## CS2 in P63/mmc, at 1.5 GPa
MS-PBEl results
calculated band gap: 0.00 eV